{"compound": "clean Cu(111) vs. amorphous SiO2 with 4.1 OH/nm²", "system": "initial uptake of (cyclopentadienyl)tris(dimethylamido)hafnium after the inhibitor 2,2,6,6-tetramethyl-3,5-heptanedione (enol) (100 Pa; a full layer wherever it stays), precursor partial pressure 10 Pa", "method": "transition-state theory on rev-vdW-DF2//r²SCAN+rVV10 (no better than guessing on published processes)", "remark": "this method missed its lab check on sticking probabilities; first steps on ideal surfaces, not a film's selectivity; one patch of a glass that a learned potential made; the slab has a lower form; this approach missed its lab check on selectivity; uptake on Cu(111) is rough; uptake on SiO2 may be too low", "base-10 logarithm of the uptake rate on Cu(111) relative to SiO2 at 150 °C": -1.6, "base-10 logarithm of the uptake rate on Cu(111) relative to SiO2 at 250 °C": -2.5, "base-10 logarithm of the uptake rate on Cu(111) relative to SiO2 at 350 °C": -3.1}